DFT results

formula, symmetry, case, theory, remark, DOS near EF (about ±0.4 eV) [states/eV per atom]
Sc2Pd8Te, "P4/mmm, #123", "Se(Te), sublattice concentration 1/4", DFT-PBEsol, -, 0.305
kotulskite (palladium monotelluride), -, "P(Te), sublattice concentration 1/16", WC, -, 0.507
Ti2Ag, "I4/mmm, #139", -, r2SCAN+D3(BJ)-ATM, -, 0.724
Ta8Mo, I4/mmm, "neutral N interstitial, 27-atom cell", r2SCAN+SOC, doubtful, 1.014